DFT results

Compound, Symmetry, System, Method, "O site moment, m(O) [μB]"
cobalt, "Fm-3m, no. 225", "adsorbed O* on the (111) facet, unreconstructed vicinal (332), close-packed B-type steps (triangular microfacet), terrace width 11.3 Å, one O per 7.3 Å of step length, O at a step site bound to 1 step-edge Co", GGA-PBEsol, 0.3